Computed values

- triclinic F6 In1 Pd1 (P1̄), -1.2% uniaxial strain along [100]: r2SCAN cell length a 4.972 Å, unit cell dimension b 5.085 Å, c 5.568 Å, theoretical density 5.156 g/cm³, ⟨dNN⟩ 1.995 Å, shortest bond length from Pd to its first coordination sphere 1.965 Å
- TaP (I41md), -0.8% uniaxial strain along [110]: HISS+SOC volume 15.4 Å³ per atom
- triclinic C₁₄H₁₆Cl₂N₂O₆ (P1̄), at 4 GPa: LDA (remark: doubtful) electron band mass 6.06 m₀
- trigonal Na2 S2 Sr1 (P3̄m1): PBEsol formation energy -1.50 eV atom⁻¹
- monoclinic Hg1 Mg2 S4 Zn1 (Cm), -3% biaxial strain in the (010) plane: HSE06 volume 22.0 Å³ per atom
- tetragonal Co1 Mg1 Sn1 (P4/nmm): HSE06 calculated bandgap 0.00 eV
- tetragonal Fe6 Ir1 Rh1 Ti8 (I4/mmm): PET-OMat-S (machine-learned potential) elastic constant C44 72.34 GPa, polycrystalline Poisson's ratio ν (Hill average) 0.328, longitudinal wave velocity of the polycrystalline aggregate 5.938 km/s, transverse acoustic velocity vT in polycrystalline form 3.003 km/s, elastic Debye temperature θD 421.3 K
- Li2CaGeSe4 (I-42m): PBEsol lowest zone-center optical phonon frequency (negative if imaginary) 77.76 cm-1
- tetragonal Ag3 Al3 Co2 (P4/mmm): HSE06 net magnetic moment μ 0.38 Bohr magnetons per atom
- Cs2AuP (Cmcm): PBEsol hole conductivity effective mass (directional harmonic mean) 0.698 m₀, isotropic shear modulus μ (Hill approximation) 6.47 GPa, isotropic Young's modulus in the Voigt–Reuss–Hill (VRH) scheme 17.48 GPa, polycrystalline Poisson's ratio ν (Hill average) 0.351, longitudinal wave velocity of the polycrystalline aggregate 2.145 km/s
- IrNiCu2 (C2/m): HSE06 DOS within ~0.2 eV of EF 0.349 states/eV per atom, ⟨vF⟩ 5.982 10⁵ m/s
- tetragonal Co2 Ga2 Ir1 Mn2 Pd1 (P4mm): r2SCAN volume 13.3 Å³ per atom